a single Ta adatom on Cu(110) under 3% of biaxial compression by transition-state theory on PBEsol with r2SCAN+rVV10's prefactor (remark: not checked against measurements; the adatom is metastable, as it's lower once it enters or rearranges the surface; the adatom is partly embedded, or the surface buckles under it; the prefactor is assumed, and may be tenfold off) => jump rate per path along the easiest diffusion direction at 25 °C 7.8e+06 s⁻¹, jump rate per path along the easiest diffusion direction at 100 °C 1.2e+08 s⁻¹, jump rate per path along the easiest diffusion direction at 250 °C 2.5e+09 s⁻¹, jump rate per path along the easiest diffusion direction at 400 °C 1.4e+10 s⁻¹
aqueous Si-N scission with OH⁻ as the etching species (SiF3-NHBH2 cluster for SiBN), associative attack at 1 molar etchant, with 3 more water molecules included explicitly by LC-ωPBE-D3(BJ)/SMD//B3LYP-D4 (remark: this method missed its lab check; the change with temperature is unreliable; ωB97M-V's Si-N barriers are far below those from measured etch rates) => log10 of the reaction rate per bond in 1/s from the Eyring equation at 80 °C with 1 M etchant -1.1
amorphous In2O3, O atom (neighbours In at 2.14 Å (which has 5 O), In at 2.15 Å (6 O), In at 2.21 Å (5 O), In at 2.38 Å (6 O); 2.42 Å from the defect) at an O vacancy (charge 0; the missing O was bonded to 4 In; nearest metals In at 2.0 Å, In at 2.2 Å, In at 2.5 Å, In at 2.5 Å and In at 3.4 Å) by LAK ΔSCF on r2SCAN geometries (remark: not checked against measurements; a learned potential made the glass; it may ionize in a larger cell) => O 1s core-level binding energy shift relative to the O average in the defect-free film -0.33 eV
AlH(CH3)2(ads) → AlH(CH3)(ads) + CH3(ads) on the Al-terminated (110) surface of Al3Ta at a CH3O precoverage of 8.6 nm⁻², A = 1.4 nm² by optB88-vdW//rev-vdW-DF2 (remark: the same calculation in rev-vdW-DF2 missed its lab check on clean surfaces' barriers; the layer has a lower arrangement that the search missed; the surface itself rearranges; the layer rearranges into a higher form than its reference, and a lower one may exist; only an estimate, as no saddle converged) => Ea,app (from the gas-phase reactant) 0.41 eV
α-cristobalite SiO2 (101) with a trimethylsiloxy grafting density of 2.4 nm⁻² and a surface OH density of 2.4 nm⁻², Cl atom (in Cl2OS; bonded to S; Cl-S 2.06 Å) of reacted SOCl2 (turned into CH3Cl2OS (with CH3 from the slab, on Si)), surface concentration Γ = 0.61 nm⁻² by r2SCAN on r2SCAN+rVV10 geometries (remark: one of several forms of this termination; other products may be lower) => net Bader charge of the chlorine atom in the ground state -0.21 e
Mo(110)-(2×1)-O (θ = 1/2, 3-fold hollow sites), Cl atom (bonded to 3 Mo of the surface) of reacted WCl5 (split into Cl4W (on Mo and O) and Cl (on Mo)), surface concentration Γ = 0.89 nm⁻² by r2SCAN ΔSCF on r2SCAN+rVV10 geometries (remark: not checked against measurements; other products may be lower) => Cl 2p3/2 binding energy shift relative to Cl bonded to H in gas-phase HCl (work function of the adsorbate-free surface added) -3.43 eV, Cl 2p3/2 BE shift, initial-state part (adsorbate-free surface WF added, reference: Cl bonded to H in gas-phase HCl) 0.89 eV, Cl 2p3/2 BE shift due to final-state effects, referenced to Cl bound to H in HCl vapor (WF of the adsorbate-free surface added to the BE) -4.32 eV
amorphous Ga-Zn mixed oxide with a molar Ga-to-Zn ratio of 1:2, O atom (bonded to 1 Ga and 3 Zn; 3.25 Å from the defect) at interstitial H (charge +1; as a hydroxyl; nearest metals Zn at 2.2 Å, Ga at 2.5 Å, Zn at 2.5 Å, Zn at 2.9 Å and Ga at 3.0 Å) by r²SCAN (remark: such values missed their lab check; a learned potential made the glass) => ¹⁷O quadrupolar coupling constant C_Q -1.90 MHz, asymmetry parameter η of the electric field gradient tensor 0.89
amorphous multicomponent oxide with In, Ga and Zn cations in a mole ratio of 3:1:1, O atom (bonded to 3 In at 2.07 to 2.08 Å), defect-free, melt-quenched sample 7 by r²SCAN (remark: such values missed their lab check; a learned potential made the glass) => ¹⁷O quadrupolar coupling constant C_Q 5.63 MHz, asymmetry parameter η of the electric field gradient tensor 0.34
a shorted capacitor of polar (Pca21) Hf0.5Zr0.5O2 (001) between Mo(110) electrodes, 8 cation planes thick, ordered alloy, bcc Mo strained to fit the film, single domain, polarization counted from cubic fluorite, with Ge in place of all the outermost cations at its top interface, polarized toward the top interface by LDA on r2SCAN+rVV10 geometries (remark: not checked against measurements; an interface reacted) => Φn(top interface) − Φn(stoichiometric top interface) -0.33 eV
glassy Ga2O3, Ga atom (bonded to 6 O at 1.95 to 2.09 Å), defect-free, melt-quenched sample 8 by HSE06 on r2SCAN geometries (remark: such values missed their lab check; a learned potential made the glass) => ⁷¹Ga quadrupole coupling C_Q (eQV_zz/h) -7.4 MHz
orthorhombic PZO, sodium-on-lead substitution, 4h Wyckoff site, 8 O neighbours, mean distance 2.73 Å by r²SCAN => Bader charge on Na for defect charge state q = -1 0.90 e
aminated m-HfO2(001) carrying 3.8 μ2-NH2 and 3.8 μ2-OH per nm², loss peak (mostly the scissor of NH2 bonded to two Hf) in the infrared difference spectrum (after less before, reacting groups only, field normal to the surface, 20 cm-1 line width) of the step N-H* + HfCl4 → N-HfCl3* + HCl, simulation cell of 1.1 nm² by r2SCAN+rVV10 (remark: such values missed their lab check in r2SCAN+rVV10; the product may have lower forms) => harmonic vibrational frequency 1559 cm^-1